{"compound": "bare α-quartz SiO2(0001), closed by siloxane bridges", "system": "band of the Si-N stretch of N bonded to two C and two Si (mixed with the N-C stretch of CH2 bonded to C and N; one mode per cell) at the reacting site after the step Hf(NEtMe)4 → Hf(NEtMe)3* + NEtMe*, cell covering 1.4 square nanometres", "method": "r2SCAN+rVV10", "remark": "the product may have lower forms; less sure, as it couples to atoms that were held", "participation of the named motion in the band [%]": 18}
{"compound": "Si(111), with one H on each top Si atom", "system": "band of the scissor of CH2 bonded to C and N (mixed with the antisymmetric deformation of CH3 bonded to C; 2 modes per cell) at the reacting site after the step Si-H* + Hf(NEtMe)4 → Si-Hf(NEtMe)3* + HNEtMe, 1.2 nm² cell", "method": "r2SCAN+rVV10", "remark": "the product may have lower forms", "participation of the named motion in the band [%]": 44}
{"compound": "β-Si3N4(0001) surface terminated with 6.0 NH2 and 6.0 NH per nm²", "system": "band of the rock of CH2 bonded to C and Si (mixed with the rock of CH3 bonded to C; the higher in wavenumber of 2 such; one mode per cell) at the reacting site after the step N-H* + Si(nPr)Cl3 → N-Si(nPr)Cl2* + HCl, cell covering 1.5 square nanometres", "method": "r2SCAN+rVV10", "remark": "the product may have lower forms", "participation of the named motion in the band [%]": 30}